compound	space group	functional	electron band mass [m₀]
YInAl2N4	I-4	PBEsol	0.25